First-principles data

Q: What does DD-PBE0 on HSE06 geometries give for S on the O site adjacent to Zr on the Hf site in monoclinic HfO2 (charge +1, spin 1/2, on the O site with 3 Hf at a mean 2.08 Å, about C1 symmetry, nucleus: Hf with 6 O at 2.06 to 2.18 Å and 1 S at 2.44 Å, 2.44 Å from the atom with the most spin) (remark: this charge is never the stable one; the isotropic part lacks core polarization)?
A: The Hf-177 isotropic HFCC is -13.4 MHz and the dipolar ¹⁷⁷Hf hyperfine coupling constant T (A∥ = a_iso + 2T) is -0.70 MHz.